Simulation summary

Compound & Symmetry & Case & Functional & Perpendicular strain ε$_⊥$ along the (110) normal [%] \\
\hline
MgIn & P4/mmm & -1% biaxial strain in the (110) plane & DFT (PBE) & 0.877 \\
collapsed tetragonal CaFe$_2$As$_2$ & - & (110) in-plane biaxial strain of -0.8% & DFT (PBEsol) & 0.433 \\
Sc$_3$InAlN$_5$ & I4mm & (110) in-plane biaxial strain of +2% & DFT (PBEsol) & -1.219 \\
MnFePtNi9 & P4mm & -1.6% biaxial strain in the (110) plane & DFT (PBEsol) & 1.194 \\